Calculations on Nb$_2$HgC [#164] with r2SCAN meta-GGA yield a density of 10.44 g/cm³, an energy above competing phases of 34 meV/atom, a cohesive energy of 5.64 eV/atom and a states at Fermi level of 0.46 per eV per atom.
With HSEsol, we obtain for Na$_8$Mg$_9$Al$_6$SiP$_{16}$ [#1] a density of 2.21 g/cm³ and an energy above competing phases of -23 meV/atom.
Calculations on Tl2InTi15O12Te6 [P4/mmm] with r2SCAN meta-GGA yield a density of 5.94 g/cm³, an energy above competing phases of 44 meV/atom, a cohesive energy of 5.51 eV/atom and a states at Fermi level of 0.52 per eV per atom.
With r2SCAN meta-GGA, we obtain for AlZr$_2$Ti$_2$TaN$_6$ [#12] a density of 7.63 g/cm³, an energy above competing phases of 179 meV/atom, a cohesive energy of 6.70 eV/atom and a states at Fermi level of 0.28 per eV per atom.
Calculations on MgAl3C2N [P63/mmc] with r²SCAN+rVV10 yield a density of 3.10 g/cm³, an energy above competing phases of 72 meV/atom and a cohesive energy of 5.30 eV/atom.
With r2SCAN meta-GGA, we obtain for LiRe$_2$Al [#216] a density of 12.38 g/cm³, an energy above competing phases of 7 meV/atom, a cohesive energy of 5.29 eV/atom and a states at Fermi level of 0.20 per eV per atom.
With r2SCAN meta-GGA, we obtain for CaSe [#166] a density of 3.75 g/cm³, an energy above competing phases of 52 meV/atom and a cohesive energy of 4.58 eV/atom. In the lab, CaSe (Fm-3m) shows a density of 3.806 g/cm³ and a cohesive energy of 185 kcal/mol (six-coordinate structure).
Calculations on RbGdTiO$_4$ [#113] with r2SCAN meta-GGA yield a density of 5.87 g/cm³, an energy above competing phases of 0 meV/atom and a cohesive energy of 6.19 eV/atom.
Calculations on ScMgGeAs [#63] with r2SCAN meta-GGA yield a density of 4.32 g/cm³, a cohesive energy of 3.86 eV/atom and a states at Fermi level of 0.285 per eV per atom.
With r²SCAN+rVV10, we obtain for Tl₄Y₇UCl₂₈ [No. 1] a density of 4.11 g/cm³, an energy above competing phases of 8 meV/atom and a cohesive energy of 4.45 eV/atom.
Calculations on Zn$_5$In$_4$As$_4$Te$_5$ [#36] with r²SCAN+rVV10 yield a density of 5.65 g/cm³, an energy above competing phases of 9 meV/atom and a cohesive energy of 2.88 eV/atom.
Calculations on rhombohedral BiAlO3 [R3c] with r2SCAN meta-GGA yield a density of 8.47 g/cm³, an energy above competing phases of 53 meV/atom and a cohesive energy of 5.14 eV/atom. As measured, it has a density of 8.201 g/cm³ (perovskite, from unit-cell volume).
With r2SCAN meta-GGA, we obtain for Zr$_6$Pd$_2$Zn [#139] a density of 7.58 g/cm³, a cohesive energy of 5.27 eV/atom and a states at Fermi level of 0.589 per eV per atom.
Calculations on theta-TaN [#187] (no spin) with r2SCAN meta-GGA yield a density of 15.03 g/cm³, a cohesive energy of 7.67 eV/atom and a states at Fermi level of 0.027 per eV per atom. When TaN (hexagonal, P-62m) is measured, the cohesive energy is 7.8 eV per atom (atomization enthalpy at 298 K, thermochemical cycle). When TaN (phase not stated) is measured, the density is 13.7 g/cm³.
With r2SCAN meta-GGA, we obtain for ScRh$_2$Hg$_2$ [#65] (no spin) a density of 11.75 g/cm³, a cohesive energy of 3.57 eV/atom and a states at Fermi level of 0.295 per eV per atom.
With r2SCAN meta-GGA, we obtain for Ca$_2$La$_3$Ge$_3$ [#193] a density of 5.05 g/cm³, an energy above competing phases of 0 meV/atom and a states at Fermi level of 0.11 per eV per atom.